Simulation summary

| compound | symmetry | system | functional | remark | result | expt. |
|---|---|---|---|---|---|---|
| Y3PdAl3Ge2 | P-62m | - | WC | - | DOS within ~0.2 eV of EF 0.455 states/eV per atom | - |
| PtPd3 | P-6m2 | - | EAM (force field) | - | energy per atom referenced to the Pm-3m structure -38.03 meV per atom | - |
| MgBi4O8 | P-1 | - | GGA-PBEsol | - | atomic volume 15.1 Å3/atom | - |
| Y3InO | Pm-3m | - | SG4 | without LO-TO splitting | highest phonon wavenumber at q = 0 (without LO–TO splitting) 403 cm-1 | - |
| ZnS | P3m1 | +1% isotropic strain within the (11-20) plane | r²SCAN | - | a-axis length 3.832 Å; lattice parameter c 31.44 Å; D_calc 4.083 g/cm^3; mean NN distance 2.340 Å; distance from sulfur to the closest atom in its first coordination shell 2.339 Å; longest S–X distance (X = first-shell neighbor) 2.351 Å | unstrained ZnS (phase not stated): density = 4.079 g/cm³ (300 K) |
| Ca3Be2Cu2As4 | P-3m1 | - | r²SCAN | without LO-TO splitting | highest phonon wavenumber at q = 0 (without LO–TO splitting) 483 cm-1 | - |
| GaPO2S2 | P1 | - | SevenNet-0 (machine-learned potential) | - | atomic volume 20.1 Å3/atom | - |
| CdRhNiPb | F-43m | - | rSCAN | - | calculated Eg 0.00 eV | - |